We ran derived from HSE06 and from the Bethe-Salpeter equation (on r²SCAN's bands) on triclinic RbNaP₂O₆ (P1) and found that its lowest singlet excitation energy from the smallest HSE06 direct band gap less the exciton binding energy is 5.46 eV.